DFT results

Formula & System & Theory & Remark & Bottleneck energy of the easiest diffusion path through the glass, relative to the most stable site [eV] \\
\hline
amorphous WO3 & one N2 molecule, at one cell's bottleneck, centred 2.89 Å from the nearest atom of the undisturbed glass, closest contact N to O 3.00 Å & r2SCAN on r2SCAN+rVV10 geometries & not checked against measurements; a learned potential made the glass; its cells are open ones, with large voids; what the saddle joins is unconfirmed; a lower path may be missing; counted from a lower form of the glass; the top is approximate, as no saddle converged & 0.09 \\